Simulation summary

PBEsol gives Mn diffusion along the Σ27 (115)[1-10] symmetric tilt grain boundary in fcc Cu (remark: the same calculation in r2SCAN missed its lab check) an energy change on segregation from the lowest-energy site in bulk Cu (negative if energetically favourable) of -0.19 eV.